Simulation summary

* bare (101) surface of anatase TiO₂, ordered monolayer of the thiol C11H24S (R-SH → RS* + H*, R = undecyl, H* on a surface anion): r2SCAN+rVV10 on rev-vdW-DF2 geometries (remark: this kind of calculation missed its lab check; at one density or more, protons moved, so the layer isn't quite the equation's product) most favourable monolayer density in terms of energy per molecule (of 2.58, 3.45 and 5.17) 2.58 molecules/nm²
* unmodified ruthenium (0001), ordered monolayer of the alkyne C8H6 (R-C≡CH → RCC* + ½ H2, R = phenyl): optB88-vdW on rev-vdW-DF2 geometries (remark: this kind of calculation missed its lab check) most favourable monolayer density in terms of energy per molecule (of 3.17, 3.97 and 4.54) 3.97 molecules/nm²
* bare monoclinic HfO2(-111), ordered monolayer of the thiol C10H5F17S (R-SH → RS* + H*, R = 1H,1H,2H,2H-perfluorodecyl, H* on a surface anion): optB88-vdW on rev-vdW-DF2 geometries (remark: this kind of calculation missed its lab check; at one density or more, protons moved, so the layer isn't quite the equation's product) optimal packing density in terms of energy per molecule, comparing 2.29 and 3.44 2.29 molecules/nm²
* bare wurtzite ZnO(10-10), ordered monolayer of the phosphonic acid C7H9O3P (R-PO(OH)2 → RPO3H* + H*, R = benzyl, H* on a surface anion): rev-vdW-DF2 (remark: this kind of calculation missed its lab check; at one density or more, protons moved, so the layer isn't quite the equation's product) most favourable monolayer density in terms of energy per molecule (of 2.39, 2.98 and 3.98) 2.39 molecules/nm²
* unmodified molybdenum (110), ordered monolayer of the phosphonic acid C11H25O4P (R-PO(OH)2 → RPO3H* + ½ H2, R = 11-hydroxyundecyl): BEEF-vdW on rev-vdW-DF2 geometries (remark: this kind of calculation missed its lab check) most favourable monolayer density in terms of energy per molecule (of 3.58, 4.09 and 4.77) 4.77 molecules/nm²
* α-quartz SiO2(0001) with 9.7 geminal silanols per nm², ordered monolayer of the aminosilane C14H16F17NSi (O-H* + R-SiMe2(NMe2) → O-SiMe2R* + HNMe2, R = 1H,1H,2H,2H-perfluorodecyl): BEEF-vdW on rev-vdW-DF2 geometries (remark: this kind of calculation missed its lab check) most favourable monolayer density in terms of energy per molecule (of 1.95, 2.44 and 3.25) 1.95 molecules/nm²
* pristine (100) face of TiN, ordered monolayer of the phosphonic acid C10H6F17O3P (R-PO(OH)2 → RPO3* + H2, R = 1H,1H,2H,2H-perfluorodecyl): BEEF-vdW on rev-vdW-DF2 geometries (remark: this kind of calculation missed its lab check) most favourable monolayer density in terms of energy per molecule (of 2.8, 3.2 and 3.74) 2.80 molecules/nm²
* unmodified tungsten (110), ordered monolayer of the carboxylic acid C13H10O2 (R-COOH → RCOO* + ½ H2, R = biphenyl-4-yl): rev-vdW-DF2 (remark: this kind of calculation missed its lab check; at one density or more, a carboxylate has bent over, and binds through its carbon too) most favourable monolayer density in terms of energy per molecule (of 3.54, 4.04 and 4.72) 4.72 molecules/nm²